Computed values

[LDA] AgZn2AlS4 (space group I-42m): incompressibility = 82 GPa
[HSE06] Al6PAs5 (space group No. 5), (1 0 0)-oriented surface, film thickness 6.0 Å: average nearest-neighbour interatomic distance = 2.410 Å, slab thickness d between the centres of the outermost atoms = 4.416 Å, minimum nearest-neighbour distance = 2.373 Å
[LDA] SrIr2In2 (space group No. 139), (1 0 0)-oriented surface, film thickness 9.0 Å (remark: doubtful): density of states N(E) averaged over approximately EF ± 0.2 eV = 0.464 states/eV per atom
[r²SCAN] FeCoNiB3 (space group No. 8), V_Ni^0 (site 2 of 2), supercell size: 36 atoms: average outward movement of the atoms coordinating the defect site = -0.020 Å, maximum host-atom displacement Δr_max = 0.069 Å